Simulation summary

Formula & Space group & Case & Functional & Result \\
\hline
HfNbGaC & P$\bar{3}$m1 & (10$\bar{1}$1) surface plane, top layer Hf, then C & DFT-r2SCAN & electron work function 3.72 eV \\
AsSF & P21/m & F on S's site, in the growth that favours it most & r2SCAN+rVV10 with HSE06 band edges & formation energy (charge +1, Fermi level at VBM) 0.37 eV; formation energy (charge 0, Fermi level at VBM) 1.20 eV; formation energy (charge -1, Fermi level at VBM) 3.28 eV \\